| compound | measured | functional | remark | result |
|---|---|---|---|---|
| Hf<sub>2</sub>P<sub>2</sub>O<sub>9</sub>/GaN | - | r²SCAN with hybrid band edges | a learned potential made the glass; this method failed a lab check: barrier for electrons | conduction band offset (CBO, Hf<sub>2</sub>P<sub>2</sub>O<sub>9</sub> relative to GaN) 3.417 eV |
| YSb/Si(111) interface | - | r²SCAN with HSE06 band edges | this method failed its lab check | barrier height Φ<sub>Bn</sub> 0.45 eV; barrier height Φ<sub>Bp</sub> 0.66 eV |
| Pb(111)–single-layer PtSe<sub>2</sub> interface | - | r²SCAN+rVV10 with HSE06 band edges | this method failed a lab check: a barrier's change between two contacts, against spectra | barrier height Φ<sub>Bn</sub> 0.648 eV; barrier height Φ<sub>Bp</sub> 1.093 eV |
| Pt(001) in contact with corundum-type Ga<sub>2</sub>O<sub>3</sub>(0001) | Pt on Ga2O3 (β): Schottky barrier for electrons = 1.15 eV (1e+16 carriers per cm³, n-type, ideality factor 1.0, I-V and C-V) | r²SCAN+rVV10 with HSE06 band edges | - | barrier height Φ<sub>Bn</sub> 2.14 eV |
| Ti<sub>5</sub>Si<sub>3</sub>/Si(110) interface, with Hf segregated at the interface | - | r²SCAN with HSE06 band edges | this method failed its lab check | barrier height Φ<sub>Bn</sub> 0.33 eV; barrier height Φ<sub>Bp</sub> 0.79 eV |
| Al<sub>0.8</sub>Si<sub>0.2</sub>O<sub>1.6</sub>/GaN | - | r²SCAN with hybrid band edges | a learned potential made the glass; this method failed a lab check: barrier for electrons | conduction band offset (CBO, Al<sub>0.8</sub>Si<sub>0.2</sub>O<sub>1.6</sub> relative to GaN) 3.17 eV |
| Gd<sub>3</sub>Si<sub>5</sub>/Ge(111) interface | - | r²SCAN with HSE06 band edges | 4f levels left out | barrier height Φ<sub>Bn</sub> 0.12 eV; barrier height Φ<sub>Bp</sub> 0.54 eV |
| BaCO<sub>3</sub>(001) with a MoGe<sub>2</sub>(001) overlayer | - | r²SCAN+rVV10 with HSE06 band edges | this method failed a lab check: a barrier's change between two metals on one substrate | barrier height Φ<sub>Bn</sub> 1.68 eV; barrier height Φ<sub>Bp</sub> 4.59 eV |